| Formula | Symmetry | Method | Longitudinal wave speed c_L in a polycrystal [km/s] | Polycrystalline transverse sound velocity [km/s] | Elastic Debye temperature θ_D [K] |
|---|---|---|---|---|---|
| Ti2RuRh | #225 | PET-OMAD-S (machine-learned potential) | 5.603 | 2.530 | 350.1 |
| Ba2TlNbO6 | #225 | SevenNet-l3i5 (machine-learned potential) | 5.155 | 2.729 | 362.5 |
| NbCo5 | #65 | PBEsol | 6.355 | 3.416 | 506.5 |
| SrMg2Y | #225 | PET-OMat-S (machine-learned potential) | 3.926 | 2.142 | 225.3 |
| HfZr2ScGa4Sb4 | #44 | PBEsol | 4.295 | 2.288 | 275.5 |
| Al3GaS2Te4 | #1 | PBEsol | 3.358 | 2.002 | 216.5 |
| In3AlSb3As | #25 | PBEsol | 3.833 | 2.092 | 220.3 |
| Al4PAs2Sb | #25 | r2SCAN | 6.025 | 3.459 | 398.0 |
| CoPd2Al3 | #164 | PBEsol | 5.691 | 2.541 | 360.9 |
| MgYIr4 | #216 | PET-OMat-S (machine-learned potential) | 4.553 | 2.239 | 288.6 |
| CoNi3 | #139 | PBEsol | 6.453 | 3.544 | 539.0 |
| Zr8Co2NiPd | P422 | PBEsol | 4.635 | 1.823 | 234.3 |
| TaOs2In | #225 | MACE-MPA-0 (machine-learned potential) | 4.770 | 2.337 | 308.7 |
| VPtGa | #216 | PET-OMAD-S (machine-learned potential) | 4.739 | 2.234 | 294.2 |
| Pd2Pt3Ag4 | #42 | PBEsol | 4.241 | 1.994 | 268.0 |
| Ba2SrCa3Mg6 | C2/m | PBEsol | 3.801 | 2.155 | 220.6 |